formula	space group	functional	remark	bulk modulus K [GPa]	experiment
CdO	Fm-3m	MACE-MPA-0 (machine-learned potential)	-	123	bulk modulus 140 GPa
cubic NiPtSi	F$\bar{4}$3m	DFT (PBEsol)	-	209	-
orthorhombic ordered In$_{0.5}$Al$_{0.5}$As$_{0.5}$Sb$_{0.5}$	Pmm2	PBE+D3(BJ)	-	54	-
monoclinic ordered Hf$_{0.25}$Zr$_{0.25}$Ti$_{0.5}$Ge$_{0.5}$Si$_{1.5}$	C2	PET-OMat-S (machine-learned potential)	-	124	-
Ba4S3O	Pm-3m	DFT (PBEsol)	-	50	-
MoWPt4NiSi5	Pm	SevenNet-l3i5 (machine-learned potential)	-	189	-
monoclinic ordered Cs$_{0.5}$K$_{1.5}$S$_3$	Cm	PET-OMAD-S+D3(BJ) (machine-learned potential)	-	22	-
orthorhombic SnZnCdO$_4$	Imma	SevenNet-l3i5 (machine-learned potential)	-	132	-
orthorhombic ordered In$_{0.2}$Ga$_{0.6}$Al$_{0.2}$As	Imm2	PET-MAD-S 1.6 (machine-learned potential)	-	63	-
rhombohedral Nb$_2$BiTaLi$_4$O$_{12}$	R3	MACE-MPA-0 (machine-learned potential)	-	99	-
monoclinic ordered ZrAs$_{1.5}$P$_{0.5}$	Pm	DFT (PBE)	-	114	-
monoclinic ordered Mg$_{0.5}$Zn$_{0.25}$Hg$_{0.25}$Se$_{0.25}$Te$_{0.75}$	Pm	DFT (PBEsol)	-	42	-
orthorhombic ordered In$_{0.6}$Ga$_{0.4}$P$_{0.6}$As$_{0.4}$	Imm2	PET-MAD-S 1.6 (machine-learned potential)	-	65	-
trigonal Sn$_3$SrBa$_2$O$_9$	P$\bar{3}$m1	MACE-MPA-0 (machine-learned potential)	-	135	-
monoclinic ordered In$_{0.25}$Ga$_{0.75}$P$_{0.75}$As$_{0.125}$Sb$_{0.125}$	Cm	MACE-MPA-0 (machine-learned potential)	-	68	-
rhombohedral ZnScInO$_4$	R3m	DFT (PBEsol)	-	161	-
Li4MgZnSiGeO8	Pm	DFT (PBEsol)	-	92	-
monoclinic ordered Zn$_{0.8}$Cd$_{0.2}$S$_{0.2}$Se$_{0.4}$Te$_{0.4}$	Cm	PET-OMat-S (machine-learned potential)	-	49	-
tetragonal Co$_2$HfSi	P4/mmm	PET-OMat-S (machine-learned potential)	-	182	-
Cs2BrCl	Fm-3m	DFT (PBEsol)	-	17	-
orthorhombic VTiW$_2$O$_8$	Cmmm	MACE-MPA-0 (machine-learned potential)	doubtful: it relaxed to a cell whose proportions differ from the given one's by over 8%	177	-
cubic GeC$_7$	P$\bar{4}$3m	GFN1-xTB (tight binding)	-	383	-
SnGe2SeTe2	P3m1	PET-OMAD-S (machine-learned potential)	-	40	-
trigonal MnZnTe$_2$	P312	SevenNet-l3i5 (machine-learned potential)	not the ground state	45	-
trigonal B$_6$N$_3$AsP$_2$	P31m	PET-OMat-S (machine-learned potential)	-	200	-
cubic Sn$_4$Au$_4$ScLu$_3$	P$\bar{4}$3m	DFT (PBE)	-	86	-
orthorhombic Al$_2$Ti$_2$NiCoRh$_2$	Cmmm	PET-OMat-S (machine-learned potential)	-	170	-
InGaAl2O6	R3	SevenNet-0 (machine-learned potential)	-	160	-
monoclinic AlInO$_3$	C2/m	MACE-MPA-0+D3(BJ) (machine-learned potential)	-	149	-
FePt2Ni3	P4/mmm	PET-OMat-S (machine-learned potential)	-	203	-
monoclinic zinc zirconate (ZnZrO$_3$)	C2/m	DFT (PBE)	-	125	-
trigonal Ti$_2$ZrSr$_3$O$_9$	P$\bar{3}$m1	MACE-MPA-0+D3(BJ) (machine-learned potential)	-	170	-